Calculated properties

Compound	Space group	System	Theory	Remark	net spin magnetization integrated over the cell [μB]	Maximum spin magnetic moment on a single atom [μB]
BiNaF2Br2	P4mm	neutral bromine-on-sodium antisite defect (Br_Na), biaxially strained by +2% in the (001) plane, cell of 24 atoms	PBE	-	2	0.707
FePS3	C2/m	sulfur-site chlorine (Cl_S) (site 1 of 2), dopant: Cl, 16.7%	r²SCAN	-	7	3.205
MoWS3Se	P3m1	selenium-site bismuth (Bi_Se) (next to 3 W), dopant: Bi, 25%	PBEsol	doubtful	0.240	0.154
ZrHf2S6	P-3m1	neutral zirconium monovacancy (V_Zr), supercell of 36 atoms	PBE+D3(BJ)	doubtful: the moment doesn't fit the electron count, so bands are partly filled on this k-mesh	2.124	0.205
β-Si3N4	-	nitrogen-site carbon (C_N) (site 2 of 2), dopant: C, 6.25%	PBE	-	1	0.378
monoclinic AlGaO3	-	oxygen-site chlorine (Cl_O) (next to 3 Al and 1 Ga), dopant: Cl, 16.7%	PBE+D3(BJ)	doubtful: the k-mesh, or the interpolation on it, may be too coarse	0.104	0.012
NaLi2PS4	I-4	As substituting for S, 1 in 16	PBE	-	1	0.278
Ti3SrBa2O9	P4mm	neutral oxygen monovacancy (V_O) (site 2 of 6), supercell of 30 atoms	r²SCAN	doubtful: the moment doesn't fit the electron count, so bands are partly filled on this k-mesh	1.763	0.285
InN	-	nitrogen-site carbon (C_N), dopant: C, 25%	PW91	doubtful	0.311	0.169
Al2YLaO6	R32	neutral aluminum monovacancy (V_Al), supercell of 40 atoms	PBEsol	-	3	0.328
Ga5As3Sb2	Cm	neutral arsenic monovacancy (V_As) (site 3 of 3), supercell of 30 atoms	PBEsol+D3	doubtful	0.001	0.000
MnMg3Te4	P-4m2	manganese-site copper (Cu_Mn), 1 of 4 replaced	PBEsol	-	4	4.481
GeBi3SbTe7	P3m1	neutral bismuth-on-tellurium antisite defect (Bi_Te) (site 2 of 7), supercell of 36 atoms	LDA	doubtful	0.000	0.000
Mg2PCl	P-6m2	chlorine-site oxygen (O_Cl), 1 of 8 replaced	LDA	doubtful	0.004	0.000
Ge3Si3N8	P-6	germanium-site bismuth (Bi_Ge), 1 of 6 replaced	PBEsol	doubtful	0.500	0.098
In4AsP3	P-43m	neutral arsenic monovacancy (V_As), supercell of 32 atoms	LDA	doubtful	0.075	0.008
SnTiS4	P-3m1	neutral sulfur monovacancy (V_S) (next to 3 Ti), supercell of 24 atoms	PBEsol	doubtful: the moment doesn't fit the electron count, so bands are partly filled on this k-mesh	1.879	0.544
CaCl2-type GeO2	Pnnm	neutral germanium monovacancy (V_Ge), biaxially strained by -1% in the (100) plane, cell of 24 atoms	r2SCAN+rVV10	-	4	0.492
Ga3InO6	R3	neutral indium monovacancy (V_In), supercell of 40 atoms	r²SCAN	-	3	0.618
Mo2S3Se	P3m1	neutral molybdenum-on-sulfur antisite defect (Mo_S) (site 3 of 3), supercell of 24 atoms	PBE0	doubtful	2	2.052
scheelite-type ZrGeO4	-	neutral zirconium monovacancy (V_Zr), supercell of 24 atoms	PBEsol	doubtful: the moment doesn't fit the electron count, so bands are partly filled on this k-mesh	2.817	0.612
Bi2SnSb2Te7	P-3m1	neutral bismuth monovacancy (V_Bi), supercell of 36 atoms	PBE+D3(BJ)	doubtful	0.113	0.007
GeSnO4	Cmmm	germanium-site vanadium, 1 of 4 replaced	PBE	-	1	0.771
ZnCd2MgS4	P3m1	neutral magnesium monovacancy (V_Mg), supercell of 32 atoms	AM05	doubtful: the moment doesn't fit the electron count, so bands are partly filled on this k-mesh	1.559	0.351
SrBa2O3	P-3m1	neutral interstitial copper atom (Cu_i), supercell of 24 atoms	PBE	doubtful	0.103	0.002
Y2Sc2In3N7	Imm2	C substituting for N (site 1 of 7), 7.14% C	r²SCAN	doubtful: the moment doesn't fit the electron count, so bands are partly filled on this k-mesh	0.875	0.339
P	-	silicon substitutional (Si_P) in a sheet, 1 of 32 replaced	LDA	-	1	0.561
VNbO5	Cc	oxygen-site nitrogen (N_O) (site 3 of 5), dopant: N, 10%	PBE+U	-	1	0.514
InScCS	P3m1	neutral indium monovacancy (V_In), supercell of 36 atoms	AM05	-	0.950	0.090
rock-salt SrSe	-	selenium-site arsenic (As_Se), 1 of 16 replaced	PBE	-	0.998	0.277
MoWS2Se2	Pm	selenium-site antimony (Sb_Se) (site 1 of 4), 1 of 8 replaced	PBE+D3(BJ)	doubtful	0.202	0.030
TlCl	Fm-3m	neutral thallium monovacancy (V_Tl), supercell of 32 atoms	PBE	doubtful	0.011	0.001